DFT results

GGA-PBEsol run on Al3Ga2PAs4 (Imm2), under an applied pressure of 0.5 GPa finished: lowest optical phonon at the zone centre (negative if imaginary) = 65.14 cm⁻¹
LDA run on Al3InS4Se2 (Cm) finished: theoretical smallest direct gap = 2.098 eV
SevenNet-0 (machine-learned potential) run on BeZn2CdS4 (P-42m) finished: formation energy = -0.79 eV per atom
r²SCAN run on Hf2RhGa (P4/mmm) finished: volume = 17.7 Å³ per atom